tetragonal (P42/nmc) Hf0.5Zr0.5O2 with Al on 18.8% of the cation sites and compensating vacancies on 4.69% of the O sites, stress-free, one quasi-random Hf13Zr13Al6O61 cell; HSE06 on r²SCAN+rVV10 geometries (remark: not checked against measurements; the tetragonal cell is distorted, and is tetragonal only on average); highest filled level relative to the polar Pca21 phase's (aligned at the anions): 0.01 eV; lowest empty level relative to the polar Pca21 phase's (aligned at the anions): -0.07 eV
Ce-doped antipolar orthorhombic Pbca ZrO2 with 12.5% of the cation sites occupied by Ce, stress-free, one quasi-random Zr28Ce4O64 cell; HSE06 on r²SCAN+rVV10 geometries (remark: not checked against measurements); highest filled level relative to the polar Pca21 phase's (aligned at the anions): -0.11 eV; lowest empty level relative to the polar Pca21 phase's (aligned at the anions): 0.00 eV
charge-compensated Gd-doped tetragonal Hf0.5Zr0.5O2 (P42/nmc) with Gd on 6.25% of cation sites and vacancies on 1.56% of O sites, stress-free, one quasi-random Hf15Zr15Gd2O63 cell; HSE06 on r²SCAN+rVV10 geometries (remark: not checked against measurements; 4f levels left out); highest filled level relative to the polar Pca21 phase's (aligned at the anions): -0.06 eV; lowest empty level relative to the polar Pca21 phase's (aligned at the anions): 0.82 eV
Sb-doped antipolar orthorhombic Pbca Hf0.5Zr0.5O2 with 18.8% Sb on the cation sites and 4.69% charge-compensating O vacancies on the O sites, stress-free, one quasi-random Hf13Zr13Sb6O61 cell; HSE06 on r²SCAN+rVV10 geometries (remark: not checked against measurements; the antipolar phase is strongly distorted); highest filled level relative to the polar Pca21 phase's (aligned at the anions): 0.37 eV; lowest empty level relative to the polar Pca21 phase's (aligned at the anions): -0.12 eV
antipolar HfO2 (orthorhombic, Pbca, No. 61) with cation-site occupancies of 6.25% Al and 3.12% Ce and a compensating O-site vacancy fraction of 1.56%, stress-free, one quasi-random Hf29Al2CeO63 cell; HSE06 on r²SCAN+rVV10 geometries (remark: not checked against measurements); highest filled level relative to the polar Pca21 phase's (aligned at the anions): -0.08 eV; lowest empty level relative to the polar Pca21 phase's (aligned at the anions): 0.30 eV
nonpolar Pbcn phase of HfO2 with 3.12% cation-site Sc and 1.56% anion-site F substitution, stress-free, one quasi-random Hf31ScO63F cell; HSE06 on r²SCAN+rVV10 geometries (remark: not checked against measurements); highest filled level relative to the polar Pca21 phase's (aligned at the anions): -0.40 eV; lowest empty level relative to the polar Pca21 phase's (aligned at the anions): 0.02 eV
vacancy-compensated Ba-doped ZrO2 (monoclinic, P21/c) with 3.12% Ba on cation sites and 1.56% vacancies on O sites, stress-free, one quasi-random Zr31BaO63 cell; HSE06 on r²SCAN+rVV10 geometries (remark: not checked against measurements); highest filled level relative to the polar Pca21 phase's (aligned at the anions): 0.01 eV; lowest empty level relative to the polar Pca21 phase's (aligned at the anions): -0.03 eV
P21/c HfO2 co-doped with 12.5% La and 6.25% Ti on the cation sublattice, charge-compensated by vacancies on 3.12% of O sites, stress-free, one quasi-random Hf26La4Ti2O62 cell; HSE06 on r²SCAN+rVV10 geometries (remark: not checked against measurements; the polar phase is strongly distorted); highest filled level relative to the polar Pca21 phase's (aligned at the anions): 0.17 eV; lowest empty level relative to the polar Pca21 phase's (aligned at the anions): 0.13 eV
cation-anion co-doped HfO2 (La on 3.12% of metal sites, F on 1.56% of anion sites) in the antipolar orthorhombic Pbca phase, stress-free, one quasi-random Hf31LaO63F cell; HSE06 on r²SCAN+rVV10 geometries (remark: not checked against measurements); highest filled level relative to the polar Pca21 phase's (aligned at the anions): -0.04 eV; lowest empty level relative to the polar Pca21 phase's (aligned at the anions): -0.17 eV
vacancy-compensated Mg-doped ZrO2 (monoclinic, P21/c) with 9.38% Mg on cation sites and 4.69% vacancies on O sites, stress-free, one quasi-random Zr29Mg3O61 cell; HSE06 on r²SCAN+rVV10 geometries (remark: not checked against measurements; a more distorted form of the stress-free polar phase is lower); highest filled level relative to the polar Pca21 phase's (aligned at the anions): -0.12 eV; lowest empty level relative to the polar Pca21 phase's (aligned at the anions): -0.15 eV
vacancy-compensated Al-doped Hf0.5Zr0.5O2 (monoclinic, P21/c) with 12.5% Al on cation sites and 3.12% vacancies on O sites, stress-free, one quasi-random Hf14Zr14Al4O62 cell; HSE06 on r²SCAN+rVV10 geometries (remark: not checked against measurements; the polar phase is strongly distorted; a more distorted form of the stress-free polar phase is lower); highest filled level relative to the polar Pca21 phase's (aligned at the anions): 0.08 eV; lowest empty level relative to the polar Pca21 phase's (aligned at the anions): 0.48 eV
vacancy-compensated Lu-doped ZrO2 (monoclinic, P21/c) with 12.5% Lu on cation sites and 3.12% vacancies on O sites, stress-free, one quasi-random Zr28Lu4O62 cell; HSE06 on r²SCAN+rVV10 geometries (remark: not checked against measurements); highest filled level relative to the polar Pca21 phase's (aligned at the anions): -0.02 eV; lowest empty level relative to the polar Pca21 phase's (aligned at the anions): -0.24 eV
antipolar Pbca-ZrO2 with 1.56% O-site vacancies that are not charge-compensated, stress-free, Zr32O63 cell; HSE06 on r²SCAN+rVV10 geometries (remark: not checked against measurements); highest filled level relative to the polar Pca21 phase's (aligned at the anions): -0.03 eV; lowest empty level relative to the polar Pca21 phase's (aligned at the anions): -0.05 eV
Al-doped antipolar orthorhombic Pbca ZrO2 with 6.25% Al on the cation sites and 1.56% charge-compensating O vacancies on the O sites, stress-free, one quasi-random Zr30Al2O63 cell; HSE06 on r²SCAN+rVV10 geometries (remark: not checked against measurements); highest filled level relative to the polar Pca21 phase's (aligned at the anions): -0.01 eV; lowest empty level relative to the polar Pca21 phase's (aligned at the anions): 0.09 eV
lanthanum–silicon co-doped tetragonal Hf0.5Zr0.5O2 (P42/nmc), on 6.25% and 3.12% of cation sites respectively, with 1.56% of O sites vacant as compensation, stress-free, one quasi-random Zr15Hf14La2SiO63 cell; HSE06 on r²SCAN+rVV10 geometries (remark: not checked against measurements); highest filled level relative to the polar Pca21 phase's (aligned at the anions): -0.14 eV; lowest empty level relative to the polar Pca21 phase's (aligned at the anions): 0.19 eV
monoclinic (P21/c) HfO2 with Gd on 6.25% of the cation sites and Ta on 6.25% of the cation sites, stress-free, one quasi-random Hf28Gd2Ta2O64 cell; HSE06 on r²SCAN+rVV10 geometries (remark: not checked against measurements; 4f levels left out); highest filled level relative to the polar Pca21 phase's (aligned at the anions): 0.02 eV; lowest empty level relative to the polar Pca21 phase's (aligned at the anions): -0.12 eV